amorphous InGaZnO4, 14 O atoms (those within 4 Å of the defect) at an O vacancy holding one H (charge +1; as H on metal; the missing O was bonded to 2 In, 1 Ga and 1 Zn; nearest metals In at 2.0 Å, Zn at 2.1 Å, Ga at 2.2 Å, In at 2.8 Å and Zn at 3.2 Å) by DFT (r2SCAN) (remark: not checked against measurements; a learned potential made the glass; without the cell's charged background, about 0.2 eV higher per unit of positive charge) -> mean O 1s ΔBE (initial state, same atoms, defective minus defect-free) 0.19 eV